Computed values

alpha-cristobalite GeO2 (P41212), (001) surface, 9.0 Å film by HSE06@PBE → E_vac − E_CBM 5.64 eV
Zn2Mg3O5 (Immm, no. 71), (001) facet, 7.5 Å film by PBEsol+D3(BJ) → E_vac − E_CBM 3.19 eV
SnPbS2 (P21/m, no. 11), two-dimensional structure, 1 layer by DFT-LDA (remark: doubtful) → E_vac − E_CBM 3.74 eV
SiC (P63/mmc, no. 194), (10-10) facet, 5.0 Å film by DFT (PBE) → E_vac − E_CBM 5.67 eV [experiment: SiC (6H, P63mc): electron affinity = 3.8 eV]
AlInPAs (P3m1, no. 156), (11-20) facet, 8.1 Å film by HSE06@PBE → E_vac − E_CBM 3.57 eV
ZnGaInO4 (R3m, no. 160), (11-20) facet, 4.9 Å film by HSE06+D3(BJ) (remark: doubtful: the cells may differ in a second way, such as a distortion that only some of them made, so their differences needn't come from the stated change) → E_vac − E_CBM 4.12 eV
AlGaInAs3 (Imm2, no. 44), (100) facet, 4.2 Å film by HSE06 hybrid DFT → E_vac − E_CBM 3.46 eV
3R-WS2 (R3m), sheet, 2 layers by r2SCAN+rVV10 (remark: doubtful) → E_vac − E_CBM 3.99 eV